First-principles data

Calculations on Sr2GeS3 (C2/c) with HSE (remark: doubtful) yield an electron effective mass of 0.65 m_e. Calculations on tetragonal silicon carbide (P-4m2) (+0.5% biaxial strain in the (001) plane) with GFN1-xTB (tight binding) yield a calculated band gap of 0.0 eV. In the lab, unstrained SiC (α, P63mc) shows a band gap of 3.0 eV (300 K).